formula, space group, functional, remark, result
CaCo₂As₂, "I4/mmm, no. 139", r2SCAN meta-GGA, -, ΔHf -0.61 eV atom⁻¹
C₆H₁₄Fe₂N₄O₄Se₂, "P1̄, no. 2", optB88-vdW+U, doubtful, electron band mass 8.63 m0
FeCoPtPd, "Pmmm, no. 47", EAM (force field), -, G_VRH 59.82 GPa; E_VRH 163.8 GPa; Poisson's ratio from the Hill-averaged bulk and shear moduli 0.369; aggregate compressional wave velocity VP 4.656 km s⁻¹; polycrystalline shear wave velocity 2.118 km s⁻¹; Debye characteristic temperature from elastic data 302.6 K
Y₂Ni₂In, "Immm, no. 71", PET-OMat-S (machine-learned potential), -, ΔHf -0.50 eV atom⁻¹